Computed values

| crystal | space group | system | functional | remark | energy change of the overall reaction per etched atom [eV] |
|---|---|---|---|---|---|
| bulk crystalline LaCl3 | P63/m | etch reaction LaCl3(s) + 3 Hhfac(g) → La(hfac)3(g) + 3 HCl(g) | ωB97M-V//r²SCAN+rVV10 | only r2SCAN+rVV10 has a lab check's verdict | 2.21 |
| amorphous AlF3 | - | reaction Al* + 3 F* + PMe3(g) → Al vacancy + AlF3(PMe3)(g) at a top Al atom (originally bonded to 5 F), 1.39 nm² cell | r²SCAN+rVV10 | not checked against measurements; one site of one small amorphous model | 2.71 |
| fluorinated rutile SnO2(110), with 9.3 F per nm² | - | reaction Sn* + 4 F* + 2 CH4(g) → Sn vacancy + SnF2(CH3)2(g) + 2 HF(g) at a top Sn atom (originally bonded to 5 O and 1 F), 1.29 nm² cell | HSE06-D3(BJ)//r²SCAN+rVV10 | r2SCAN+rVV10 missed its lab check on which materials etch; sensitive to the slab's thickness | 6.51 |
| bare amorphous Al2O3 surface | - | reaction Al* + 3 CH3COOH(g) → Al vacancy holding 3 H + Al(CH3COO)3(g) at a top Al atom (originally bonded to 3 O), 1.11 nm² cell | rev-vdW-DF2//r²SCAN+rVV10 | r2SCAN+rVV10 missed its lab check on which materials etch; one patch of a glass that a learned potential made | -2.83 |
| Co(0001) with an adatom | - | reaction Co* + CH3COOH(g) → Co(CH3COO)(g) + 0.5 H2(g) at the added Co atom (originally bonded to 3 Co), 1.31 nm² cell | r²SCAN+rVV10 | not checked against measurements; its electronic state is in doubt | 2.75 |
| fluorinated (111)-oriented slab of bixbyite In2O3 with 3.4 × 10¹⁴ fluorine atoms per cm² | - | reaction In* + 3 F* + 2 Al(CH3)3(g) → In vacancy + InF(CH3)2(g) + 2 AlF(CH3)2(g) at a top In atom (originally bonded to 3 O and 3 F), 1.78 nm² cell | RPBE//r²SCAN+rVV10 | r2SCAN+rVV10 missed its lab check on which materials etch | 1.06 |
| amorphous HfF4 | - | reaction Hf* + 4 F* + 2 Zn(C2H5)2(g) → Hf vacancy + HfF2(C2H5)2(g) + 2 ZnF(C2H5)(g) at a top Hf atom (originally bonded to 6 F), 1.39 nm² cell | RPBE//r²SCAN+rVV10 | r2SCAN+rVV10 missed its lab check on which materials etch; one site of one small amorphous model | 2.97 |
| chlorinated (-111) facet of m-HfO2 carrying 9.2 Cl per square nanometre | - | reaction Hf* + 4 Cl* + PEt3(g) → Hf vacancy + HfCl4(PEt3)(g) at a top Hf atom (originally bonded to 4 O and 3 Cl), 1.31 nm² cell | HSE06-D3(BJ)//r²SCAN+rVV10 | not checked against measurements; includes the strain of a crowded layer; may include a rearrangement of the surface | 0.68 |
| fluorinated (111)-oriented slab of bixbyite Y2O3 with 3.1 × 10¹⁴ fluorine atoms per cm² | - | reaction Y* + 3 F* + 2 CH4(g) → Y vacancy + YF(CH3)2(g) + 2 HF(g) at a top Y atom (originally bonded to 3 O and 3 F), 1.94 nm² cell | ωB97M-V//r²SCAN+rVV10 | r2SCAN+rVV10 missed its lab check on which materials etch | 14.43 |
| bulk crystalline TiO2 | P42/mnm | etch reaction TiO2(s) + 4 Hhfac(g) → Ti(hfac)4(g) + 2 H2O(g) | ωB97M-V//r²SCAN+rVV10 | only r2SCAN+rVV10 has a lab check's verdict | 0.13 |
| fivefold site of GaF3(01-12) | - | reaction Ga* + 3 F* + SiI4(g) → Ga vacancy + GaF2I(g) + SiFI3(g) at a top Ga atom (originally bonded to 5 F), 2.01 nm² cell | ωB97M-V//r²SCAN+rVV10 | r2SCAN+rVV10 missed its lab check on which materials etch | 3.33 |
| bulk Ru | P63/mmc | etch reaction Ru(s) + CO(g) → Ru(CO)(g) | RPBE//r²SCAN+rVV10 | only r2SCAN+rVV10 has a lab check's verdict | 3.46 |
| bulk CuCl | F-43m | etch reaction CuCl(s) + NH3(g) → Cu(NH2)(g) + HCl(g) | HSE06-D3(BJ)//r²SCAN+rVV10 | only r2SCAN+rVV10 has a lab check's verdict | 4.07 |
| YF3(010) | - | reaction Y* + 3 F* + HCOOH(g) → Y vacancy + YF2(HCOO)(g) + HF(g) at a top Y atom (originally bonded to 8 F), 1.66 nm² cell | rev-vdW-DF2//r²SCAN+rVV10 | r2SCAN+rVV10 missed its lab check on which materials etch | 5.25 |
| a-AlOF | - | reaction Al* + 3 F* + SiBr4(g) → Al vacancy + AlF2Br(g) + SiFBr3(g) at a top Al atom (originally bonded to 4 F and 2 O), in a rebuilt form of the surface, 1.39 nm² cell | ωB97M-V//r²SCAN+rVV10 | r2SCAN+rVV10 missed its lab check on which materials etch; one site of one small amorphous model | 5.07 |
| fluorinated β-Ga2O3(010) with 11.6 F/nm² | - | reaction Ga* + 3 F* + Hdmae(g) → Ga vacancy + GaF2(dmae)(g) + HF(g) (dmae = 2-dimethylaminoethoxide) at a top Ga atom (originally bonded to 3 F and 2 O), 1.37 nm² cell | RPBE//r²SCAN+rVV10 | r2SCAN+rVV10 missed its lab check on which materials etch; the surface is metastable, as it has a lower form | 1.57 |
| NiCl2(10-14) | - | reaction Ni* + 2 Cl* + dmpe(g) → Ni vacancy + NiCl2(dmpe)(g) (dmpe = 1,2-bis(dimethylphosphino)ethane) at a top Ni atom (originally bonded to 5 Cl), 1.44 nm² cell | HSE06-D3(BJ)//r²SCAN+rVV10 | not checked against measurements; another spin state is close in energy | 0.64 |
| ZnCl2(100) (δ polymorph) | - | reaction Zn* + 2 Cl* + 2 Hacac(g) → Zn vacancy + Zn(acac)2(g) + 2 HCl(g) at a top Zn atom (originally bonded to 4 Cl), 1.82 nm² cell | RPBE//r²SCAN+rVV10 | r2SCAN+rVV10 missed its lab check on which materials etch | 1.86 |
| a-ZrF4 | - | reaction Zr* + 4 F* + 3 CH4(g) → Zr vacancy + ZrF(CH3)3(g) + 3 HF(g) at a top Zr atom (originally bonded to 6 F), 1.39 nm² cell | RPBE//r²SCAN+rVV10 | r2SCAN+rVV10 missed its lab check on which materials etch; one site of one small amorphous model | 8.59 |
| InF3(01-12) | - | reaction In* + 3 F* + 2 SiCl4(g) → In vacancy + InFCl2(g) + 2 SiFCl3(g) at a top In atom (originally bonded to 6 F), 1.17 nm² cell | ωB97M-V//r²SCAN+rVV10 | r2SCAN+rVV10 missed its lab check on which materials etch | 2.53 |
| bulk crystalline ZnF2 | P42/mnm | etch reaction ZnF2(s) + H2(g) → ZnHF(g) + HF(g) | HSE06-D3(BJ)//r²SCAN+rVV10 | only r2SCAN+rVV10 has a lab check's verdict | 2.73 |
| bulk crystalline ScF3 | Pm-3m | etch reaction ScF3(s) + HNMe2(g) → ScF2(NMe2)(g) + HF(g) | HSE06-D3(BJ)//r²SCAN+rVV10 | only r2SCAN+rVV10 has a lab check's verdict | 4.86 |
| MgCl2(10-14) | - | reaction Mg* + 2 Cl* + 2 CH3CN(g) → Mg vacancy + MgCl2(CH3CN)2(g) at a top Mg atom (originally bonded to 5 Cl), 1.56 nm² cell | r²SCAN+rVV10 | not checked against measurements | 1.40 |
| bulk crystalline MgO | Fm-3m | etch reaction MgO(s) + 2 HCl(g) + PMe3(g) → MgCl2(PMe3)(g) + H2O(g) | RPBE//r²SCAN+rVV10 | only r2SCAN+rVV10 has a lab check's verdict | -0.30 |
| HfO2(-111) (monoclinic, fluorinated surface, 18.3 F/nm²) | - | reaction Hf* + 4 F* + 2 HBr(g) → Hf vacancy + HfF2Br2(g) + 2 HF(g) at a top Hf atom (originally bonded to already come out onto the surface, 6.3 Å from its site, and has 6 F), in a rebuilt form of the surface, 1.31 nm² cell | RPBE//r²SCAN+rVV10 | r2SCAN+rVV10 missed its lab check on which materials etch; the surface has many rebuilt forms, and lower ones may exist; the surface is metastable, as it has a lower form | 1.49 |
| BaF2(111) | - | reaction Ba* + 2 F* + CH4(g) → Ba vacancy + BaF(CH3)(g) + HF(g) at a top Ba atom (originally bonded to 7 F), 1.48 nm² cell | r²SCAN+rVV10 | this method missed its lab check on which materials etch | 8.90 |
| SnF4(001) | - | reaction Sn* + 4 F* + TMEDA(g) → Sn vacancy + SnF4(TMEDA)(g) (TMEDA = tetramethylethylenediamine) at a top Sn atom (originally bonded to 6 F), 1.65 nm² cell | RPBE//r²SCAN+rVV10 | not checked against measurements | 0.02 |
| ZrO2(-111) (monoclinic, fluorinated surface, 18.0 F/nm²) | - | reaction Zr* + 4 F* + HCOOH(g) → Zr vacancy + ZrF3(HCOO)(g) + HF(g) at a top Zr atom (originally bonded to already come out onto the surface, 6.4 Å from its site, and has 6 F), in a rebuilt form of the surface, 1.33 nm² cell | HSE06-D3(BJ)//r²SCAN+rVV10 | r2SCAN+rVV10 missed its lab check on which materials etch; the surface has many rebuilt forms, and lower ones may exist; the surface is metastable, as it has a lower form | 2.69 |
| LaF3(0001) | - | reaction La* + 3 F* + Si(CH3)3(OCH3)(g) → La vacancy + LaF2(OCH3)(g) + SiF(CH3)3(g) at a top La atom (originally bonded to 9 F), 1.33 nm² cell | ωB97M-V//r²SCAN+rVV10 | r2SCAN+rVV10 missed its lab check on which materials etch | 6.62 |
| β-ZrF4(100) with one added ZrF4 unit | - | reaction Zr* + 4 F* + 2 Al(CH3)3(g) → ZrF2(CH3)2(g) + 2 AlF(CH3)2(g) at the added Zr atom (originally bonded to 6 F), 1.54 nm² cell | ωB97M-V//r²SCAN+rVV10 | r2SCAN+rVV10 missed its lab check on which materials etch | 2.58 |
| pristine CoO(100) surface | - | reaction Co* + 2 HCOOH(g) → Co vacancy holding 2 H + Co(HCOO)2(g) at a top Co atom (originally bonded to 5 O), 1.42 nm² cell | rev-vdW-DF2//r²SCAN+rVV10 | r2SCAN+rVV10 missed its lab check on which materials etch; a structure isn't fully relaxed; its electronic state is in doubt | 0.01 |
| fluorinated (10-10)-oriented wurtzite ZnO, fluorine areal density 11.9×10¹⁴ cm⁻² | - | reaction Zn* + 2 F* + 2 NH3(g) → Zn vacancy + ZnF2(NH3)2(g) at a top Zn atom (originally bonded to 4 F and 1 O), 1.34 nm² cell | ωB97M-V//r²SCAN+rVV10 | not checked against measurements; the surface is metastable, as it has a lower form | 0.94 |